Crystal, Symmetry, System, Theory, Remark, Result
cubic tantalum carbide (TaC), Fm-3m, "sulfur atoms randomly occupying carbon lattice sites, 2.9 per 100 lattice sites, or 6% of the C sites", r²SCAN on PBEsol geometries, -, density of states at the Fermi level 0.31 states/(eV atom)
hexagonal Os, P6_3/mmc, "freestanding 1.08-nm-thick (0001)-oriented thin film, 5 atomic layers", PBEsol + non-self-consistent spin-orbit coupling on rescaled r²SCAN geometries, -, density of states at the Fermi level 1.16 states/(eV atom)
tetragonal molybdenum nitride (Mo2N), I4_1/amd, "chlorine atoms randomly occupying nitrogen lattice sites, 12.0 per 100 lattice sites, or 36% of the N sites", DFT (PBEsol), "the perfect host distorts too; even the perfect host changes shape in PBEsol, so it may not keep this structure; the lattice partly rebuilt itself on relaxing; a cell changed shape, which a film might not allow; not fully relaxed", density of states at the Fermi level 0.61 states/(eV atom)
Al2Y, Fd-3m, "antisite disorder, long-range order parameter 0.76, where 1 is ordered and 0 random", LDA on PBEsol geometries, -, density of states at the Fermi level 0.58 states/(eV atom); energy above the perfect crystal 0.164 eV/atom
RuSi, Pm-3m, "randomly placed Si atoms on Ru sites, 11.8 per 100 lattice sites, or 24% of the Ru sites", DFT (PBEsol), "the lattice partly rebuilt itself on relaxing; a cell changed shape, which a film might not allow; not fully relaxed", density of states at the Fermi level 0.28 states/(eV atom)
cubic RhAl intermetallic, Pm-3m, "random distribution of interstitial carbon, 6.1 per 100 lattice sites", LDA on PBEsol geometries, "a cell changed shape, which a film might not allow", density of states at the Fermi level 0.33 states/(eV atom)
Ru65O35 in amorphous form, -, melt-quenched, DFT (PBEsol), not fully relaxed; a learned potential made the glass, density of states at the Fermi level 0.78 states/(eV atom)
Al3Sc, Pm-3m, "free-standing 0.72 nm thick (110) film, 5 atomic layers, both faces Al-terminated, with 4.2 O atoms/nm² adsorbed in an ordered layer on the top face", PBEsol on rescaled r²SCAN geometries, -, density of states at the Fermi level (per atom of the conductor) 0.355 states/(eV atom)
Rh65O35 in amorphous form, -, melt-quenched, LDA on PBEsol geometries, a learned potential made the glass, density of states at the Fermi level 1.0 states/(eV atom)
cubic nickel silicide (NiSi2), Fm-3m, "freestanding 0.63-nm-diameter nanowire oriented along the [110] direction, 9 atoms per repeat, as Ni3Si6", PBEsol on rescaled r²SCAN geometries, -, density of states at the Fermi level 0.333 states/(eV atom)
Ta36Si54N10 in amorphous form, -, melt-quenched, LDA on PBEsol geometries, a learned potential made the glass, density of states at the Fermi level 0.43 states/(eV atom)
CuAl2, I4/mcm, "free-standing 2.83 nm thick (110) film, 27 atomic layers, both faces Al-terminated and cut 0.77 Å above the next Cu layer", PBEsol on rescaled r²SCAN geometries, -, density of states at the Fermi level 0.363 states/(eV atom)